DFT results

- cubic AlF$_3$(110), a half-occupied layer of F termination above AlF, from the bulk band edges: HSE06 electron affinity 4.07 eV
- monoclinic MnNaRb$_2$O$_4$(100) (P2$_1$/m), Na termination above 2 O, from the bulk band edges: r2SCAN+U electron affinity 1.42 eV
- tetragonal SnMgCu$_2$Se$_4$(110) (I$\bar{4}$), Se termination above CuSn, from the bulk band edges: HSE06 electron affinity 4.47 eV
- 9R-BaRuO3 (R-3m), (10-14) surface, ending in half a plane of O over Ru, from the bulk band edges: r2SCAN electron affinity 4.11 eV
- trigonal ScCuS$_2$(10$\bar{1}$2) (P3m1), S termination above Sc, from the bulk band edges: HSE06 electron affinity 3.65 eV
- monoclinic Mo$_2$DyCsO$_8$(100) (P2/c), a half-occupied layer of Cs termination above O, from the bulk band edges: HSE06 (remark: 4f levels left out) electron affinity 0.96 eV
- Sr3ZnTa2O9 (P-3m1), (10-11) surface, ending in half a plane of ZnO2 over SrO, from the bulk band edges: HSE06 electron affinity 1.68 eV
- KTb2CuS4 (Cmcm), (001) surface, ending in half a plane of KCuS over S, from the bulk band edges: r2SCAN (remark: 4f levels left out) electron affinity 3.52 eV
- monoclinic BaSnAs$_2$O$_8$(11$\bar{2}$) (C2/m), O termination above O and O, from the bulk band edges: r2SCAN electron affinity 4.41 eV
- half-Heusler ScNiSb (F-43m), (111) surface, ending in Sb over Ni, from the bulk band edges: r2SCAN electron affinity 4.58 eV
- rhombohedral WO$_3$(11$\bar{2}$6) (R$\bar{3}$c), a half-occupied layer of O termination above a half-occupied layer of W, a half-occupied layer of O and O, from the bulk band edges: r2SCAN electron affinity 7.07 eV [experiment: WO3 (P21/c): electron affinity 6.4 eV]
- CaFe3O5 (Cmcm), (001) surface, ending in half a plane of Fe over O, from the bulk band edges: HSE06 electron affinity 2.85 eV
- BaNd2CoO5 (#71), (011) slab, top layer half a plane of Ba, then O, from the bulk band edges: r2SCAN+U (remark: 4f levels left out) electron affinity 0.66 eV
- Mn(SeO3)2 (P21/c), (001) surface, ending in O over Mn, from the bulk band edges: HSE06 electron affinity 5.66 eV
- tetragonal MnNdPO(101) (P4/nmm), P termination above MnO, from the bulk band edges: r2SCAN (remark: 4f levels left out) electron affinity 3.77 eV
- tetragonal ZrO$_2$(101), O termination above O and 2 Zr, from the bulk band edges: HSE06 electron affinity 2.48 eV [experiment: ZrO2 (phase not stated): electron affinity 2.5 eV]
- tetragonal In$_2$TeS$_4$(100) (I4/m), 2 S termination above In$_2$Te, from the bulk band edges: HSE06 electron affinity 4.43 eV
- hexagonal AlCoY$_3$S$_7$(10$\bar{1}$0) (P6$_3$), S termination above S and Y, from the bulk band edges: r2SCAN electron affinity 5.05 eV
- hexagonal Ca$_2$NI(0001) (P6$_3$/mmc), a half-occupied layer of I termination above Ca, from the bulk band edges: r2SCAN electron affinity 3.07 eV
- triclinic AlBa$_2$S$_4$(100) (P$\bar{1}$), S termination above AlS, from the bulk band edges: r2SCAN+rVV10 electron affinity 3.09 eV
- tetragonal TiZr$_3$Ba$_4$O$_{12}$(101) (P4/mmm), a half-occupied layer of BaO termination above TiO$_2$, from the bulk band edges: r2SCAN electron affinity 3.27 eV
- monoclinic Mg$_2$Ge$_3$O$_8$(100) (C2/m), Mg termination above 4 O, from the bulk band edges: r2SCAN electron affinity 1.58 eV
- orthorhombic PdO$_2$(100) (Pnnm), O termination above Pd, from the bulk band edges: HSE06 electron affinity 7.09 eV
- orthorhombic BaS$_3$(111) (P2$_1$2$_1$2), S termination above Ba, from the bulk band edges: r2SCAN+rVV10 electron affinity 3.48 eV
- monoclinic V$_2$Ba$_2$O$_7$(110) (C2/m), O termination above O and Ba, from the bulk band edges: HSE06 electron affinity 1.87 eV
- Ag2Al2SeS3 (C2), (20-1) surface, ending in Ag over S, from the bulk band edges: r2SCAN electron affinity 3.70 eV
- monoclinic Ag$_2$TeS$_3$(010) (Cc), S termination above Ag and S, from the bulk band edges: r2SCAN electron affinity 3.92 eV
- orthorhombic InYBa$_2$Se$_5$(010) (Cmc2$_1$), Se termination above InSe, from the bulk band edges: r2SCAN+rVV10 electron affinity 4.45 eV
- triclinic Gd$_3$La$_5$O$_{12}$(010) (P1), GdO$_3$ termination above La, from the bulk band edges: r2SCAN electron affinity 0.53 eV
- rhombohedral AlGaP$_2$(11$\bar{2}$0) (R3m), AlGaP2 termination above AlGaP2, from the bulk band edges: HSE06 electron affinity 3.71 eV
- Ba2BiAlS5 (Pnma), (010) surface, ending in Ba over S, from the bulk band edges: r2SCAN+rVV10 electron affinity 1.35 eV
- BaCuV2O7 (Pnma), (100) surface, ending in Ba over 2 O, from the bulk band edges: r2SCAN electron affinity 3.12 eV